Computed values

Formula  Symmetry  Theory  Reflectance dip wavelength [nm]  Reflectivity at the dip [%]
erbium monosilicide (ErSi)  Cmcm  r2SCAN  670  39
In2MgTi  P4/mmm  r2SCAN  620  51
AuIn2Te4  P3m1  r2SCAN+rVV10  700  28
Co9MnV2  P4/mmm  r2SCAN  520  59
AgGeYb  P-62m  r2SCAN  740  37
Al4Cu3La2Zn  P-4m2  r2SCAN  660  47
MgP6Zr5  C2/m  r2SCAN  640  35
LaMg4Zn2  P42/mnm  r2SCAN  410  60
Mo2Nb  I4/mmm  r2SCAN  560  56
Cu6GaZn5  Cmmm  r2SCAN  540  45
GeTiY  P4/nmm  r2SCAN  720  41
CaScAgSn  F-43m  r2SCAN  530  41